Computed values

Calculations on Cd3NiAu2 (P4/mmm) with SCAN yield a density of states within about 0.4 eV of the Fermi energy of 0.374 states/eV per atom.
Calculations on a slab cut parallel to the (100) plane of RhPt2Zn (approximately 8 Å in thickness, {110}-oriented with respect to the parent tetragonal axes) with DFT (PBEsol) yield a unit-cell parameter a of 3.849 Å, a b-axis lattice constant of 7.671 Å, a mean nearest-neighbour distance of 2.660 Å and a thickness between the outermost atoms of 5.804 Å.
With BEEF-vdW, we obtain for indium substituting for silicon (In_Si) in Ca2Pt6Si3 (P31m) (1/9 substitution) a density of states within about 0.4 eV of the Fermi energy of 0.407 states/eV per atom.
Calculations on copper substituting for titanium (Cu_Ti) in karrooite (MgTi2O5) (Cmcm) (Cu doping level: 12.5%) with r2SCAN meta-GGA yield a total spin moment per cell of 1 μB and a largest local spin magnetic moment μ_spin of 0.523 μB.
With DFT-LDA, we obtain for chlorine substituting for sulfur (Cl_S) (site 7 of 7) in Sn2Pt2S7Se (Pm) (1/14 substitution) (remark: doubtful: the moment doesn't fit the electron count, so bands are partly filled on this k-mesh) a total spin moment per cell of 0.779 μB and a largest local spin magnetic moment μ_spin of 0.287 μB.
Calculations on IrPd5 (P-6m2) with DFT (PBEsol) (remark: without LO-TO splitting) yield a highest-frequency Γ mode without LO–TO splitting of 221 cm^-1.
With HSE06@PBE, we obtain for the MgS2(11-20) surface (R-3m) (3.9 Å thick film) an ionization energy of 6.33 eV.
With DFT (PBEsol), we obtain for the Pt2NiCu3(100) surface (C2/m) (11.7 Å thick film) a WF of 4.95 eV.
With HSE06 hybrid DFT, we obtain for Cs3RbBr4F4 (Amm2) a Debye characteristic temperature from elastic data of 135.8 K.
With r2SCAN meta-GGA, we obtain for the SrGaSi(11-20) surface (P-6m2) (22.9 Å thick film) a density of states within about 0.2 eV of the Fermi energy of 0.313 states/eV per atom.
Calculations on the V8N(100) surface (P42/mnm) (12.9 Å thick film) with HSE06 hybrid DFT yield a calculated band-gap energy of 0.00 eV.
With HSE06 hybrid DFT, we obtain for the AgAl(001) surface (P21/m) (6.6 Å thick film) a calculated band-gap energy of 0.00 eV.